Simulation summary

amorphous HfO2 surface with 6.7 OH groups per nm² following the reaction MoCl5 → MoCl4* + Cl*, H2 adsorbed, cell footprint 1.19 nm² | transition-state theory on ωB97M-V//r2SCAN+rVV10 (remark: not checked against measurements; one patch of a glass that a learned potential made) | base-10 logarithm of the rate constant for desorption of the intact molecule in s⁻¹ at 450 °C 13.1
amorphous SiO2 with a surface Si-CH3 density of 4.1 nm⁻², C atom (in a molecule with no bond to the surface; bonded to 2 H, N and C; one of 4 alike) of intact adsorbed Hf(NEtMe)4, adsorption density 0.69 nm⁻² | HSE06 ΔSCF on r2SCAN+rVV10 geometries (remark: its lab check passed, but had no case like this; one small patch, and a learned potential made the glass) | EB(C 1s) (adsorbate-free surface E_vac = 0, calibrated to one experimental line) 290.12 eV
Si27C18O45H54 model of organosilicate glass (SiCOH) with a methyl-to-silicon ratio of 2:3, reaction Si-CH3 + H2O → Si-OH + CH4 of one molecule with one Si-CH3 bond, unreacted molecule beside one 1.83 Å bond chosen for a low-energy saddle point, where the attacked Si has 3 O and 1 C neighbours and the leaving C has 3 H and 1 Si, its other bonds lying at 111°, 111° and 111° to this one | r2SCAN+rVV10 (remark: the glass is a bond-switching model) | net charge on the attacked Si by Bader partitioning 3.15 e | atoms-in-molecules (AIM) net charge of the leaving carbon -0.70 e | q_Bader(O of the molecule) -1.26 e | net Bader charge on the transferring H 0.63 e
zinc(II) oxide, chromium at the zinc position, chemical potentials referenced to the elemental phases | rev-vdW-DF2 with HSE06 band edges (remark: not checked against measurements) | energy of defect formation with the Fermi level at the gap centre -1.33 eV | stable charge state q at midgap EF 2 e